Computed values

WC predicts that a (100)-oriented surface of tetragonal ScPtCu [No. 107] (film 8.4 angstroms in thickness) has a vacuum work function of 3.32 eV.
r²SCAN+SOC gives the (001) surface of TaRh2 [I41/amd] (6.0 Å film) a vacuum work function of 4.80 eV.
GGA-PBEsol predicts that the (110) surface of MoFe4 [I4/m] (4.5 Å film) has a vacuum work function of 4.24 eV.
HSE03 gives a thin film exposing the (001) face of CoNi2 (roughly 10 Å in thickness, outermost Ni sites occupied by Si) (remark: doubtful) a vacuum work function of 4.16 eV.
HSEsol gives a (001)-oriented surface of orthorhombic RhSb [No. 62] (film 15.8 angstroms in thickness) a vacuum work function of 4.78 eV.
HSE gives a (010)-oriented surface of monoclinic BaRh2Si2 [No. 14] (film 10.0 angstroms in thickness) a vacuum work function of 3.35 eV.
HSE gives a (11-20)-oriented surface of rhombohedral Cu4Al3 [No. 160] (film 6.8 angstroms in thickness) a vacuum work function of 4.30 eV.
GGA-PBEsol gives the (100) surface of ZrPS [P4/nmm] (3.6 Å film) a vacuum work function of 4.90 eV.
GGA-PBEsol gives a (101) film of Au2SiTe4 (about 10 Å thick (on the ordered crystal's own axes)) a vacuum work function of 4.87 eV.
GGA-PBEsol gives a (11-20)-oriented surface of rhombohedral BaIrRhCu [No. 160] (film 6.5 angstroms in thickness) a vacuum work function of 3.58 eV.
BEEF-vdW gives the (110) surface of Sc5PdGa4 [P4/mmm] (4.7 Å film) a vacuum work function of 3.87 eV.
r²SCAN+SOC gives a thin film exposing the (0001) face of Pt2Au (≈14-Å-thick layer, film plane {111} in the underlying cubic frame) a vacuum work function of 5.83 eV.
HSE predicts that the (10-11) surface of alpha-B [R-3m] (8.0 Å film) has a vacuum work function of 4.80 eV. As measured, B (amorphous) has a work function of 4.45 eV.
HISS predicts that a (010)-oriented surface of orthorhombic TiRu6Al5 [No. 65] (film 6.3 angstroms in thickness) has a vacuum work function of 4.82 eV.
GGA-PBEsol gives a (100)-oriented surface of tetragonal Sr2CuWO6 [No. 87] (film 10.7 angstroms in thickness) a vacuum work function of 5.41 eV.
HSE predicts that a (11-20)-oriented surface of trigonal In3PSb2 [No. 164] (film 6.0 angstroms in thickness) has a vacuum work function of 4.19 eV.
TM gives a (100)-oriented surface of tetragonal CaRhSi [No. 129] (film 14.3 angstroms in thickness) a vacuum work function of 3.46 eV.
r²SCAN gives a (101)-oriented surface of tetragonal Ti5CuAl4 [No. 123] (film 11.1 angstroms in thickness) a vacuum work function of 3.75 eV.
GGA-PBEsol gives a (111)-oriented surface of cubic Sc6Si2C [No. 225] (film 10.0 angstroms in thickness) a vacuum work function of 3.72 eV.
GGA-PBEsol gives the (010) surface of HfNbNiSi2 [C2/m] (3.8 Å film) a vacuum work function of 4.44 eV.
optB86b-vdW predicts that a thin film exposing the (010) face of Ca3Pd (roughly 10 Å in thickness, outermost Ca sites occupied by La) has a vacuum work function of 2.84 eV.
HSE gives a (010)-oriented surface of orthorhombic ordered Sb2Se1.5Te1.5 [No. 71] (film 9.1 angstroms in thickness) a vacuum work function of 4.33 eV.
GGA-PBEsol gives a (10-10)-oriented surface of rhombohedral PtNi3 [No. 166] (film 5.3 angstroms in thickness) a vacuum work function of 5.06 eV.
r²SCAN+SOC gives the (010) surface of Ag2H2F5 [Immm] (7.2 Å film) a vacuum work function of 7.21 eV.
HSE predicts that a (10-10) film of Hf2ZnC (about 8 Å thick (on the ordered crystal's own axes), with Sn for the outermost Zn) has a vacuum work function of 3.95 eV.
GGA-PBEsol gives a thin film exposing the (010) face of Fe2Zr3Si4 (thickness t ≈ 8 Å (ordered-cell indices), Cu substitution at the outermost Fe sites) a vacuum work function of 4.47 eV.
rVV10 predicts that a sheet of Zr2SSeTe2 [Pm] (1 layer) has a vacuum work function of 4.94 eV.
r²SCAN predicts that a (001)-oriented surface of monoclinic Y2ZnSn [No. 11] (film 7.9 angstroms in thickness) has a vacuum work function of 2.64 eV.
GGA-PBEsol predicts that a (110)-oriented surface of orthorhombic ZrAuGa [No. 62] (film 6.9 angstroms in thickness) has a vacuum work function of 4.16 eV.
HSE predicts that a (010)-oriented surface of orthorhombic V5Ru6Zn [No. 65] (film 6.3 angstroms in thickness) has a vacuum work function of 5.02 eV.
AM05 predicts that a (110)-oriented surface of monoclinic Ti4Ta2C5 [No. 12] (film 4.4 angstroms in thickness) has a vacuum work function of 2.50 eV.
HSE12s predicts that the (10-11) surface of Ru6Pt [R-3m] (9.3 Å film) has a vacuum work function of 4.64 eV.